Simulation summary

LAK + Landauer transport predicts that the Σ11 (554)/(-1-18)[1-10] asymmetric tilt grain boundary in bcc W (remark: the same calculation in r2SCAN missed its lab check) has an areal resistance of 2.28 fΩ m², a mean probability of electron backscattering into the (554) grain for incidence from that grain of 62.3 %, a mean probability of electron backscattering into the (-1-18) grain for incidence from that grain of 64.3 % and an area-normalized Landauer conductance of 0.2773 ×10¹⁵ S/m².

RPBE//rev-vdW-DF2 predicts that the reaction cyclo[CH(SiCl3)CHCHCHCH]* → (Cp)* + SiCl3* on Co/Si-terminated CoSi2(110) (remark: not checked against measurements) has a reaction energy E_rxn, non-interacting separate adsorbates of -0.28 eV.